Simulation summary

| Crystal | Symmetry | Functional | Result |
|---|---|---|---|
| orthorhombic LiCs2As | Cmcm | r²SCAN+rVV10 | mean Bader basin volume (Cs) 40.4 Å³; mean Bader basin volume (Li) 4.8 Å³; mean Bader basin volume (As) 60.2 Å³ |
| CsMnGa2(PO4)3·2H2O | C2/c | r²SCAN+U | mean Bader basin volume (Cs) 34.3 Å³; mean Bader basin volume (Mn) 10.3 Å³; mean Bader basin volume (Ga) 7.8 Å³; mean Bader basin volume (H) 1.8 Å³; mean Bader basin volume (P) 2.8 Å³; mean Bader basin volume (O) 15.7 Å³ |
| orthorhombic C10H10BCl2F4Mo | Pmmn | r²SCAN+rVV10 | mean Bader basin volume (Mo) 12.3 Å³; mean Bader basin volume (B) 1.0 Å³; mean Bader basin volume (C) 9.9 Å³; mean Bader basin volume (H) 5.1 Å³; mean Bader basin volume (Cl) 30.6 Å³; mean Bader basin volume (F) 15.6 Å³ |
| tetragonal C20H8O6 | I41md | r²SCAN+rVV10 | mean Bader basin volume (C) 9.3 Å³; mean Bader basin volume (H) 6.0 Å³; mean Bader basin volume (O) 17.9 Å³ |
| tetragonal Ga2Ti5Ge | I4/mcm | r2SCAN meta-GGA | mean Bader basin volume (Ti) 12.8 Å³; mean Bader basin volume (Ga) 21.1 Å³; mean Bader basin volume (Ge) 25.1 Å³ |
| tetragonal Au6ScSi2 | P4/mmm | r2SCAN meta-GGA | mean Bader basin volume (Sc) 12.2 Å³; mean Bader basin volume (Au) 19.7 Å³; mean Bader basin volume (Si) 13.8 Å³ |
| orthorhombic AlRu2Sc6 | Immm | r2SCAN meta-GGA | mean Bader basin volume (Sc) 14.4 Å³; mean Bader basin volume (Ru) 32.3 Å³; mean Bader basin volume (Al) 35.3 Å³ |
| YAg2SnSe4 | P2/m | r2SCAN meta-GGA | mean Bader basin volume (Ag) 19.6 Å³; mean Bader basin volume (Y) 15.2 Å³; mean Bader basin volume (Sn) 20.4 Å³; mean Bader basin volume (Se) 28.6 Å³ |
| orthorhombic Al2FeY | Cmcm | r2SCAN meta-GGA | mean Bader basin volume (Y) 16.1 Å³; mean Bader basin volume (Fe) 25.8 Å³; mean Bader basin volume (Al) 15.9 Å³ |
| rhombohedral GeSb2Se4 | R3m | r²SCAN+rVV10 | mean Bader basin volume (Ge) 20.0 Å³; mean Bader basin volume (Sb) 22.4 Å³; mean Bader basin volume (Se) 29.2 Å³ |
| tetragonal URh2O6 | P42/mnm | r2SCAN meta-GGA | mean Bader basin volume (Rh) 11.8 Å³; mean Bader basin volume (U) 14.2 Å³; mean Bader basin volume (O) 11.4 Å³ |
| orthorhombic GdTe3 | Cmcm | r²SCAN+rVV10 | mean Bader basin volume (Gd) 18.3 Å³; mean Bader basin volume (Te) 34.3 Å³ |
| trigonal PtThAs | P3m1 | r2SCAN meta-GGA | mean Bader basin volume (Th) 21.5 Å³; mean Bader basin volume (Pt) 23.7 Å³; mean Bader basin volume (As) 20.1 Å³ |
| hexagonal AlTi5Ge3 | P63/mcm | r2SCAN meta-GGA | mean Bader basin volume (Ti) 11.5 Å³; mean Bader basin volume (Ge) 22.4 Å³; mean Bader basin volume (Al) 16.2 Å³ |
| La7Pt5In6Ge3 | P-6 | r2SCAN meta-GGA | mean Bader basin volume (La) 22.9 Å³; mean Bader basin volume (Pt) 26.7 Å³; mean Bader basin volume (In) 25.5 Å³; mean Bader basin volume (Ge) 23.4 Å³ |
| Ca2CuAu7 | P-4m2 | r2SCAN meta-GGA | mean Bader basin volume (Ca) 13.6 Å³; mean Bader basin volume (Cu) 13.8 Å³; mean Bader basin volume (Au) 23.4 Å³ |